formula, symmetry, functional, remark, energy of mixing from FeIr2Al4 and CuIr2Al4 in the P4/mmm structure [meV/atom]
orthorhombic Al₈Ir₄CuFe, "Pmmm, no. 47", DFT-LDA, doubtful: it includes the strain energy of another functional's geometry, 0.240